Simulation summary

- orthorhombic PdRhO<sub>4</sub> [Fdd2]: r2SCAN meta-GGA net magnetization 0.17 μ_B/atom
- CaEu2SbO6 [P21/c]: r2SCAN meta-GGA net magnetization 0.00 μ_B/atom
- tetragonal LaCrAl<sub>5</sub> [P4/mmm]: r2SCAN meta-GGA net magnetization 0.00 μ_B/atom
- tetragonal LaY<sub>6</sub>In [P4/mmm]: r2SCAN meta-GGA net magnetization 0.10 μ_B/atom
- ScNi4Pd [F-43m]: r2SCAN meta-GGA net magnetization 0.30 μ_B/atom
- rhombohedral YbSbO<sub>3</sub> [R-3]: r2SCAN meta-GGA net magnetization 0.00 μ_B/atom
- monoclinic Nb<sub>2</sub>Cr<sub>4</sub>Ga<sub>3</sub>C<sub>3</sub> [C2/c]: r2SCAN meta-GGA net magnetization 0.00 μ_B/atom
- tetragonal Rb<sub>2</sub>MnSnO<sub>4</sub> [I-4]: r2SCAN+U net magnetization 0.00 μ_B/atom
- monoclinic LiCrAs<sub>2</sub>O<sub>7</sub> [C2]: r2SCAN+U net magnetization 0.00 μ_B/atom
- tetragonal Mn<sub>2</sub>ZrF<sub>8</sub> [I-4]: r2SCAN+U net magnetization 0.00 μ_B/atom
- triclinic Li<sub>5</sub>Mn<sub>2</sub>Fe<sub>3</sub>O<sub>10</sub> [P-1]: r2SCAN+U net magnetization 0.00 μ_B/atom
- Co2AuAl3 [P4/mmm]: r2SCAN meta-GGA net magnetization 0.26 μ_B/atom